formula & space group & theory & result \\
\hline
As1 Bi1 Mn2 O6 & No. 62 & r2SCAN+U & average Bi Bader charge 1.91 e; average Mn Bader charge 1.56 e; average As Bader charge 2.82 e; average O Bader charge -1.31 e \\
sodium silver hafnium chloride NaAgHfCl$_{6}$ & No. 163 & r2SCAN+rVV10 & elastic stiffness C11 40.3 GPa; elastic stiffness C12 24.2 GPa; elastic stiffness C13 17.2 GPa; elastic stiffness C33 30.4 GPa; elastic stiffness C44 12.1 GPa; elastic stiffness C15 2.6 GPa \\
cesium potassium cadmium fluoride Cs$_{2}$KCdF$_{5}$ & No. 71 & DFT-r2SCAN & effective mass of electrons along the crystallographic a axis 0.48 m_e; m$_{e}$*[001] 0.51 m_e; effective electron mass in the b direction 0.51 m_e \\
intermetallic Mn$_{3}$Co & No. 63 & DFT-r2SCAN & mean imaginary part of the interband dielectric function from 800 to 2500 nm 31 \\
platinum phosphide Pt$_{3}$P$_{2}$ & No. 15 & DFT-HSE06 & computed band gap with SOC 0.00 eV \\
zirconium manganese arsenide ZrMnAs & No. 62 & DFT-r2SCAN & DOS(E$_{F}$) 0.60 per eV per atom \\
Bi3 Br1 Se4 & No. 12 & r2SCAN+rVV10 & energy separation between the two highest valence bands 0.02 eV \\
Bi2 Co1 O7 S1 & No. 57 & r2SCAN+U+rVV10 & S quadrupolar coupling magnitude 0.623 MHz; highest-frequency S NQR line 0.338 MHz \\